Simulation summary

According to PBEsol, L10 PdAu has a mixing energy relative to Pd and Au in the Fm3̄m structure of -79.94 meV atom⁻¹.